Simulation summary

Formula  Symmetry  Functional  Result
trigonal Zr$_3$Co$_8$In  P3m1  r2SCAN  volume 13.9 Å³ per atom
monoclinic MgAs$_2$Se$_4$  C2/m  r2SCAN  distance to the next valence band 0.28 eV
BaIrSn  C2/m  r2SCAN  plasma frequency 2.40 eV; rms Fermi velocity 3.96 ×10⁵ m/s; resistivity times mean free path 37.5 ×10⁻¹⁶ Ω m²; lowest plasma frequency 1.11 eV; highest plasma frequency 3.63 eV; resistivity times mean free path along best axis 17.9 ×10⁻¹⁶ Ω m²
trigonal NaBaCrF$_6$  P312  r2SCAN+U  calculated band gap 4.20 eV
monoclinic Rb$_3$(AsF$_6$)Cl$_2$  C2/m  r2SCAN  electrons per atom (filled shells, Rb 4p) 6.0; band centre from the valence band top (filled shells, Rb 4p) -8.75 eV; electrons per atom (filled shells, As 4s) 0.6; band centre from the valence band top (filled shells, As 4s) -10.98 eV; electrons per atom (filled shells, As 4p) 0.9; band centre from the valence band top (filled shells, As 4p) -7.12 eV
orthorhombic BaCo$_{10}$As$_6$  Pnma  r2SCAN  field gradient Vzz (Ba) -6.67 ×10²¹ V/m²; field gradient's asymmetry (Ba) 0.88; quadrupole coupling size (Ba) 38.1 MHz; highest NQR line (Ba) 21.4 MHz
tetragonal Fr$_3$MnCl$_5$  I4/mcm  r2SCAN+U+rVV10  electron effective mass 0.37 electron masses
tetragonal CsCO  I4/mmm  r2SCAN  field gradient Vzz (O) 16.0 ×10²¹ V/m²; field gradient's asymmetry (O) 0.00; quadrupole coupling size (O) 9.88 MHz; highest NQR line (O) 2.96 MHz